First-principles data

- Mg3ZnO4 (I4/mmm), density: 18, kelvin: 300, masses: electron 0.34 hole 3.21: the equilibrium of free and self-trapped holes electron chemical potential at room temperature measured from the top of the valence band 0.26 eV, degree of self-compensation of the dopant by native point defects 99 %